Calculated properties

Crystal  Space group  System  Method  Remark  Result
5-layer stack of MoS2 in AbA BcB CaC AcA CaC stacking  -  atomic planes listed from the bottom, A/B/C for anions and a/b/c for cations  HSE06 on r2SCAN+rVV10 geometries  not checked against measurements  absolute Γ-point VBM position (referenced to the vacuum above) -5.779 eV; contribution of layer 1 from the bottom to the valence band maximum 3 %; contribution of layer 2 from the bottom to the valence band maximum 21 %; contribution of layer 3 from the bottom to the valence band maximum 40 %; contribution of layer 4 from the bottom to the valence band maximum 29 %; contribution of layer 5 from the bottom to the valence band maximum 6 %
gas-phase reaction YCl3(py) → YCl3 + pyridine  -  py: pyridine  a collision-limit estimate on r2SCAN-D4//PBE0-D3(BJ)  not checked against measurements  log10 of an upper bound on the high-pressure rate constant in s⁻¹ at 200 °C 0.6; log10 of an upper bound on the high-pressure rate constant in s⁻¹ at 300 °C 3.6; log10 of an upper bound on the high-pressure rate constant in s⁻¹ at 400 °C 5.7
isolated Ni⁰–Ga⁰ atom pair  -  lowest-lying electronic state obtained  scalar-relativistic r2SCAN  -  HOMO eigenvalue at an interatomic distance of 1.2 Å -3.93 eV; HOMO eigenvalue at an interatomic distance of 1.3 Å -4.05 eV; HOMO eigenvalue at an interatomic distance of 1.4 Å -4.16 eV; HOMO eigenvalue at an interatomic distance of 1.5 Å -4.28 eV; HOMO eigenvalue at an interatomic distance of 1.6 Å -4.37 eV; HOMO eigenvalue at an interatomic distance of 1.8 Å -4.01 eV
amorphous SiO2 with 4.1 Si-CH3 per nm²  -  B atom (in BF2; bonded to 2 F, and to C of the surface) of reacted BF3 (split into CH3BF2 (with CH3 from the slab, with no bond to the surface) and F (on Si)), coverage 0.69 per nm²  r2SCAN on r2SCAN+rVV10 geometries  one small patch, and a learned potential made the glass; other products may be lower  net Bader charge of the boron atom in the ground state 2.27 e; B Bader charge (core-hole state, incl. hole charge) 1.55 e; Bader electron gain ΔN of the adsorbate in response to core ionization (overestimates the transferred charge) 1.19
Ru(0001) surface with a 1/4 ML p(2×2) oxygen adlayer in hcp hollow sites  -  surface Ru atom (bonded to O and 9 Ru, and to P of the adsorbate; 1.0 Å below the adsorbate-free surface's top heavy atom; one of 2 alike) beside reacted PH3 (split into PH2 (on Ru) and H (on Ru)), at a coverage of 0.99/nm²  r2SCAN+rVV10  other products may be lower  ruthenium–oxygen bond length 2.07 angstrom; smallest bond length d(Ru–Ru) 2.57 angstrom; longest Ru-Ru bond distance 2.87 angstrom; Ru–P bond length to the adsorbate 2.33 angstrom
In-Zn-O in the amorphous phase (In:Zn at. ratio 2:1)  -  no defects, quench #1  HSE06 ΔSCF on r2SCAN geometries  such values missed their lab check; a learned potential made the glass  change in the average core-level separation E_b(O 1s) − E_b(In 3d) compared with the In2O3 crystal -0.13 eV; change in the average core-level separation E_b(O 1s) − E_b(Zn 2p) compared with the ZnO crystal -0.54 eV
aluminium (Al)  Fm-3m  unsupported (111) film with a thickness of 1.15 nm, made, 5-atomic-layer slab, ordered Cl adsorption on the top side at a coverage of 7.3 × 10¹⁴ atoms/cm², conduction along [10-1] at 300 K  PBEsol on rescaled r2SCAN geometries  not checked against measurements; the adsorbed atoms are so close that they probably repel and overlap  conductance per unit width in the ballistic limit 14.2 G₀/nm; ballistic Landauer conductance per cross-sectional area G/A 0.949 ×10¹⁵ S/m²; bulk-normalized ballistic conductance per area 0.652; σ/σ_bulk (same constant τ) 0.409; G_bal/G_bal,clean along the same crystal direction 0.691
amorphous multicomponent oxide with In, Ga and Zn cations in a mole ratio of 1:4:1  -  O atom (bonded to 4 Ga; 2.53 Å from the defect) at interstitial H (charge -1; as H on metal; nearest metals Ga at 1.6 Å, Ga at 1.7 Å, Ga at 2.9 Å, Ga at 3.1 Å and Ga at 3.2 Å)  r2SCAN  not checked against measurements; a learned potential made the glass; usually not the lowest form at this charge; without the cell's charged background, about 0.2 eV higher per unit of positive charge; with the core hole its sign may differ  initial-state O 1s binding energy relative to the average for oxygen in the defect-free film 0.28 eV; O 1s binding energy shift in the initial-state approximation, relative to the same atom without the defect -0.26 eV